First-principles data

compound & space group & theory & remark & magnetization M [μB/atom] \\
\hline
K2GeH2 & P-1 & r²SCAN & the magnetic order is undecided & 0.05 \\
BaCuOSe & Cmme & r²SCAN & the magnetic order is undecided & 0.11 \\
InCr2Te4 & Fd-3m & r²SCAN & - & 0.97 \\
Ba3La2ZnPb3 & P63/mcm & r²SCAN & - & 0.00 \\
TbCuGeH2 & P63/mmc & r²SCAN & 4f moments left out & 0.00 \\
Cs2Er2WO4(AsO4)2 & P212121 & PBE0 & 4f moments left out & 0.00 \\
Ba(IO3)2 (barium iodate) & Pa-3 & r²SCAN & - & 0.00 \\
K6GeO4(SO4) & P21 & HSE & - & 0.00 \\